DFT results

r2SCAN meta-GGA run on intermetallic La2PdCu (space group #38) finished: D(EF) = 0.98 per eV per atom
r2SCAN+rVV10 run on rubidium thallium uranium telluride Rb2TlUTe4 (space group #10) finished: D(EF) = 0.46 per eV per atom
r2SCAN meta-GGA run on manganese tin vanadium selenide MnSnVSe3 (space group #63) finished: D(EF) = 0.38 per eV per atom
r2SCAN meta-GGA run on intermetallic YZr2Co2 (space group #139) finished: D(EF) = 0.55 per eV per atom
r2SCAN meta-GGA run on ytterbium cobalt phosphide YbCo5P3 (space group #62) finished: D(EF) = 0.58 per eV per atom
r2SCAN+rVV10 run on yttrium scandium antimonide Y2ScSb2 (space group #127) finished: D(EF) = 0.55 per eV per atom
r2SCAN meta-GGA run on lanthanum niobium silicide LaNbSi3 (space group #194) finished: D(EF) = 0.51 per eV per atom
r2SCAN meta-GGA run on ZrCrFe (space group C2/m) finished: D(EF) = 0.69 per eV per atom
r2SCAN meta-GGA run on intermetallic Ti6PdAu (space group #200) finished: D(EF) = 0.80 per eV per atom
r2SCAN meta-GGA run on intermetallic BaCa2Ga2Al2 (space group #166) finished: D(EF) = 0.47 per eV per atom
r2SCAN meta-GGA run on strontium gallium germanide SrGaGe (space group #156) finished: D(EF) = 0.38 per eV per atom
r2SCAN meta-GGA run on antiperovskite Mn3PtN finished: D(EF) = 0.35 per eV per atom